Crystal, Symmetry, System, Theory, Remark, Result
rhombohedral CaMgPt2O6, R3, -, r²SCAN, doubtful, effective mass of electrons 1.73 m_e
rhombohedral Ge3Si11, R3m, -, HSE, -, theoretical lowest direct bandgap 1.897 eV; directional harmonic mean hole mass ⟨1/m_h*⟩⁻¹ 0.198 m_e
tetragonal Ti4Al, I4/m, -, HSE, -, theoretical band gap E_g 0.0 eV
monoclinic I2Br, C2, +3% uniaxial strain parallel to [010], MACE-MPA-0+D3(BJ) (machine-learned potential), without LO-TO splitting, highest Γ-point phonon frequency 176 1/cm
tetragonal V3Mo5, P4/mmm, -, HSE, -, atomic volume 14 Å^3/atom
monoclinic Mg2Ag4Si2SeS7, Pm, -, GGA-PBEsol, -, E_f -0.6 eV per atom
Sc2AgGa3, Pmm2, at 12 GPa, r²SCAN, -, average DOS within approximately ±0.2 eV of the Fermi level 0.488 states/eV per atom
tetragonal Hg2GeSiAs4, I-4, +2% uniaxial strain parallel to [001], B1WC, -, elastic strain energy 1.611 meV/atom; tension-positive uniaxial stress 1.143 GPa
trigonal AlSiCN, P3m1, -, GGA-PBEsol, -, E_f -0.8 eV per atom
tetragonal CaAuMnSi2, I-4m2, -, optB88-vdW, -, atomic volume 18 Å^3/atom
monoclinic Sc2SnGeO7, Cm, -, HSE, -, theoretical band gap E_g 5.4 eV
monoclinic AgInSSe, Cc, -, PET-OMAD-S (machine-learned potential), -, E_f -0.4 eV per atom